* C9H9CuNO2S (space group P-1, No. 2): r²SCAN+rVV10 elastic constant (C44) 4.6 GPa, elastic constant (C55) 10.2 GPa, elastic constant (C66) 6.4 GPa, elastic constant (C14) -1.1 GPa, elastic constant (C15) -2.6 GPa, elastic constant (C16) 2.8 GPa
* Co2Pd2Pt5 (space group P-1, No. 2): r2SCAN elastic constant (C45) -1.7 GPa, elastic constant (C46) 24.0 GPa, elastic constant (C56) 1.8 GPa